Crystal	Symmetry	System	Functional	Result
SrAg2As2	I4/mmm, tetragonal	-	r²SCAN	B0 67 GPa
Ti2TeS3	Pm	-	r2SCAN+rVV10	ρλ along the worst axis 301 ×10⁻¹⁶ Ω m²
Y6AsO12	R-3	-	r²SCAN	plasma frequency 0.67 eV; root-mean-square Fermi velocity 0.66 ×10⁵ m/s; product of electrical resistivity ρ and carrier mean free path λ 78.8 ×10⁻¹⁶ Ω m²; ωp,min 0.53 eV; largest principal plasma frequency 0.73 eV; figure of merit ρλ along the optimal transport axis 66.8 ×10⁻¹⁶ Ω m²
barium metaniobate (BaNb2O6)	P4/m, tetragonal	-	r²SCAN	barium 5p occupation number per atom 5.9; occupied Ba 5p band centre relative to the VBM -10.83 eV; niobium 4d occupation number per atom 2.5; occupied Nb 4d band centre relative to the VBM -3.77 eV; oxygen 2p occupation number per atom 4.9; occupied O 2p band centre relative to the VBM -2.33 eV
SrRhC2	P41, tetragonal	-	r²SCAN	imaginary dielectric function ε2 (interband only) at 0.5 eV 52; imaginary dielectric function ε2 (interband only) at 0.75 eV 18; imaginary dielectric function ε2 (interband only) at 1 eV 8.4; imaginary dielectric function ε2 (interband only) at 1.25 eV 7.1; imaginary dielectric function ε2 (interband only) at 1.5 eV 7.6; imaginary dielectric function ε2 (interband only) at 2 eV 7.7
Fr3KF4	Cmmm	-	r2SCAN shifted to the HSE06 gap	refractive index in the long-wavelength limit 1.56; high-frequency dielectric constant 2.43; n at 589 nm 1.57; optical anisotropy Δn in the long-wavelength limit 0.003; birefringence at 589 nm 0.003; Abbe's number 70
ScZrPt4Ga2	P-6m2	-	r²SCAN	real part of the dielectric constant at a wavelength of 633 nm 3.8; imaginary part of the dielectric function at 633 nm 13
molybdenum oxide tetrachloride (MoOCl4)	P-1, triclinic	-	r2SCAN+rVV10	me* 8.00 m0
Li2PdSe2	Cmc21, orthorhombic	-	r²SCAN	conduction-band density-of-states effective mass 1.0 m0; Nc at 300 K 2.7e+19 cm⁻³; energy of the next conduction band above the lowest one 0.68 eV; hole effective mass mh* 1.1 m0; hole DOS effective mass 1.2 m0; hole effective density of states (Nv) at 300 K 3.3e+19 cm⁻³
Y6AgAl3	P21/m, monoclinic	-	r²SCAN	Ag-site Vzz 1.73 ×10²¹ V/m²; EFG asymmetry (Ag) 0.60
EuNi2Ge2	I4/mmm, tetragonal	-	r²SCAN	largest spin magnetic moment in an atom-centered sphere 6.72 μ_B
HgV4O10	C2/m, monoclinic	-	r2SCAN+U	D(EF) 0.077 per eV per atom
CuGaRhO4	P4122, tetragonal	-	r²SCAN	K/μ 2.75; longitudinal elastic wave velocity (vl) 6.29 km/s; transverse sound velocity 3.11 km/s; average acoustic velocity 3.49 km/s; TD 474 K; κ_min 1.4 W m-1 K-1
RaTlBi	P3m1, trigonal	-	r2SCAN shifted to the HSE06 gap + spin-orbit coupling	refractive index in the long-wavelength limit 5.64; high-frequency dielectric constant 31.8; n at 589 nm 3.57; optical anisotropy Δn in the long-wavelength limit 2.197; birefringence at 589 nm 0.009; direct absorption onset at α = 1 μm⁻¹ 0.36 eV
Ag2PF6	C2/c, monoclinic	-	r²SCAN	silver 4d occupation number per atom 9.9; mean energy of the filled silver 4d states measured from the Fermi level -3.21 eV; phosphorus 3p occupation number per atom 0.8; mean energy of the filled phosphorus 3p states measured from the Fermi level -8.95 eV; fluorine 2p occupation number per atom 5.5; mean energy of the filled fluorine 2p states measured from the Fermi level -5.81 eV
GdLuHg2	P4/mmm, tetragonal	-	r²SCAN	total magnetic moment per atom 0.00 μ_B/atom
MgInAlF6	P312	-	r²SCAN	first-neighbor distance r(Al–F) 1.82 Å; first-neighbor distance r(Mg–F) 1.99 Å; first-neighbor distance r(In–F) 2.77 Å
CsTlF3	Fm-3m, cubic	-	r²SCAN	average Bader volume of Cs 37.7 Å³; average Bader volume of Tl 20.7 Å³; average Bader volume of F 17.1 Å³
Tl2PbGeCl6	C2/m, monoclinic	-	r2SCAN+rVV10	electron effective mass along a direction 2° from [001] 0.30 m0; effective electron mass in the b direction 0.36 m0; electron eff. mass (2° off the (100) normal) 1.4 m0
SnVSe4	C2/m, monoclinic	119Sn Mössbauer spectroscopy	r2SCAN+rVV10	δIS (Sn, rel. to CaSnO3 or SnO2) 1.66 mm/s; quadrupole splitting (QS) at the Sn site -0.23 mm/s; Sn-site Vzz 2.66 ×10²¹ V/m²; EFG asymmetry (Sn) 0.62
Ta2W3Mo2	R-3m	-	r²SCAN	volume-normalized absorption cross section of a small nanosphere in water (400–700 nm) 11 μm²/μm³; volume-normalized absorption cross section of a small nanosphere in water (700–1350 nm) 4.0 μm²/μm³
C19H15O2P	P-1	-	HSE06	calculated band gap Eg 3.33 eV
CuCr2S4	Pnma	-	r²SCAN	Bader partial charge averaged over Cu sites 0.63 e; Bader partial charge averaged over Cr sites 1.41 e; Bader partial charge averaged over S sites -0.86 e
La3NiPd	P21/m, monoclinic	-	r²SCAN	cell volume per atom 27.1 Å³ per atom